Calculated properties

Task: estimate the LDA result for a freestanding sheet of P-gold monobromide (thickness of 4 layers).
Answer: mean electron effective mass 0.67 m_e

Task: estimate the LDA result for the (11-20) surface plane of ordered PbS0.5Se0.5 in R-3m (4.3 Å thick) (remark: doubtful: it includes the strain energy of another functional's geometry).
Answer: surface energy 0.42 J/m2